| Crystal | Space group | System | Functional | Remark | Result |
|---|---|---|---|---|---|
| Nb4Se3S3 | No. 2 | superlattice with 2/2 periodicity | r2SCAN+D3(BJ) | doubtful: the cells may differ in a second way, such as a distortion that only some of them made, so their differences needn't come from the stated change | DOS near EF (about ±0.4 eV) 0.429 states/eV per atom |
| La2C2N4BrCl | Pm | 1 + 1 superlattice | PBEsol | - | ΔEf -1.3 eV/atom |
| L12 SnPd3 | - | - | LDA | doubtful: it includes the strain energy of another functional's geometry | ΔEf -0.5 eV/atom |
| Rb2SrCaAsP | Pmm2 | 1 + 1 superlattice | HSE06 | - | average electron effective mass 0.25 m_0 |
| Ga2ZnIr2Co2Fe | No. 99 | superlattice with 1/1 periodicity | PBEsol | - | bulk modulus K 226 GPa |
| Mg4CdZnTi2 | No. 123 | superlattice with 1/1 periodicity | HSE06 | not the ground state; doubtful | ΔEf 0.0 eV/atom |
| Al5Ru3Co3Ge | No. 35 | superlattice with 1/1 periodicity | PBEsol | - | D_calc 7.692 g/cm^3; average nearest-neighbor distance ⟨dNN⟩ 2.492 Å; lattice parameter a 4.134 Å; b 12.40 Å; c-axis lattice parameter 5.789 Å; mean interatomic distance between cobalt and its 8 nearest neighbouring atoms 2.501 Å |
| Al2InNAsP | No. 6 | superlattice with 1/1 periodicity | PBEsol | - | cell volume per atom 19 A^3/atom |
| RuWO4 | P-421m | 2 + 2 superlattice | r²SCAN | - | cell volume per atom 11 A^3/atom |
| HfCaSb2 | No. 166 | - | r2SCAN-L | - | DOS near EF (about ±0.4 eV) 0.208 states/eV per atom |
| In2Zn2As2SeS | No. 6 | superlattice with 1/1 periodicity | SevenNet-0 (machine-learned potential) | - | ΔEf -0.4 eV/atom |
| La2Ni2Au | Cmmm | - | SCAN | - | DOS near EF (about ±0.4 eV) 0.747 states/eV per atom |
| SnAg5 | No. 65 | - | r²SCAN | - | cell volume per atom 18 A^3/atom |
| ZrTiMn4 | F-43m | - | r²SCAN | doubtful | theoretical band gap 0.0 eV |
| SbRh3 | No. 221 | - | HSE06 | - | DOS near EF (about ±0.4 eV) 0.299 states/eV per atom |
| Y2Si3Ge3 | Amm2 | 1 + 1 superlattice | AM05 | - | DOS near EF (about ±0.4 eV) 0.336 states/eV per atom |